Calculated properties

At the hybrid DFT (HSE06) level, a complex of aluminum at a substitutional site and a hydrogen interstitial (Al(Ge)–H(i)) in Ge (at the measured lattice, charge 0, Cs symmetry, local vibrational mode: the highest of 5, an asymmetric Ge-H-Al stretch) (remark: the cell may be too small; rough, as the stretch pulls hard on its neighbours) shows a harmonic wavenumber for a supercell of 64 lattice sites with single-k-point sampling of 2044 cm-1.
According to r2SCAN+rVV10, a gain peak (mostly the rock of CH3 bonded to N; the higher in wavenumber of 2 such) in the infrared difference spectrum (after less before, reacting groups only, field normal to the surface, 20 cm-1 line width) of the step O-SiMe3* + Sn(NMe2)4 → O-Sn(NMe2)3* + SiMe3(NMe2) (earlier: SiMe3(NMe2) binds at O-H and loses NMe2 as HNMe2) on α-cristobalite SiO2(101) slab bearing 4.9 single silanols (≡Si-OH) per square nanometer of surface (cell area 1.6 nm²) (remark: such values missed their lab check in r2SCAN+rVV10; the product may have lower forms) has a vibrational frequency in the harmonic approximation of 1145 cm-1.
At the DFT (r2SCAN) level, a complex of a silicon-on-indium substitution and an oxygen self-interstitial (Si(In)–O(i)) in c-In2O3 (charge -1, C1 symmetry, local vibrational mode: the 2nd highest of 6 found about its light atoms, mainly a stretch of O-Si) (remark: its lab check passed, but had no case like this; further local modes may be missing) shows a vibrational frequency in the harmonic approximation of 910 cm-1, an ω_harm (defect ²⁸Si → ³⁰Si) of 898 cm-1, a harmonic vibrational frequency with ¹⁸O substituted for ¹⁶O at the defect O atom of 907 cm-1 and a harmonic vibrational frequency with ¹⁸O substituted for ¹⁶O at an O site 1.64 Å from the defect Si atom of 887 cm-1.
At the DFT-PBEsol level, the band of the umbrella of GeH3 bonded to Si (mixed with the umbrella of GeH3 bonded to Ge; one mode per cell) at the reacting site after the step Ge2H6(g) → GeH3* + GeH3* (at two bonded surface atoms (bare Si and bare Ge)) on otherwise H-covered Si(110) (1.3 nm² cell) (remark: the product may have lower forms) shows a vibrational frequency in the harmonic approximation of 746 cm-1.
According to HSE06 at r2SCAN's lattice, Ti on Hf's site next to interstitial H in HfO2 in Pca21 (charge +1, C1 symmetry, local vibrational mode: the 3rd highest of 3, a bend or wag of H across its bond to O) has a vibrational frequency in the harmonic approximation of 872 cm-1.
According to r2SCAN+rVV10, the band of the rock of CH3 bonded to C (mixed with the rock of CH3 bonded to N; rock of CH2 bonded to C and N; the highest in wavenumber of 3 such; 2 modes per cell) at the reacting site after the step Hf(NEtMe)4 → Hf(NEtMe)3* + NEtMe* on pristine (0001) face of beta-Si3N4 (cell area 1.5 nm²) (remark: such values missed their lab check in r2SCAN+rVV10; the product may have lower forms) has an intensity-weighted centroid of the harmonic frequencies of 1221 cm-1.
At the r2SCAN+rVV10 level, the band of the bend of CH bonded to two C and Co (mixed with the skeletal bend at CH bonded to two C and Co; the 6th highest in wavenumber of 6 such; 5 modes per cell) at the reacting site after the step CoCp(CO)2 → Co(C5H5)(CO)* + CO* on pristine Rh(111) slab (cell area 1.0 nm²) (remark: such values missed their lab check in r2SCAN+rVV10; the product may have lower forms) shows an intensity-weighted centroid of the harmonic frequencies of 847 cm-1 and a harmonic frequency of the deuterated isotopologue (D replacing H) of 672 cm-1.
According to rev-vdW-DF2, the band of the umbrella of CH3 bonded to Si (3 modes per cell) at the reacting site after the step SiHMe3 → SiMe3* + H* on pristine Ir(111) slab (cell area 1.0 nm²) (remark: such values missed their lab check in r2SCAN+rVV10; the product may have lower forms) has an intensity-weighted centroid of the harmonic frequencies of 1227 cm-1.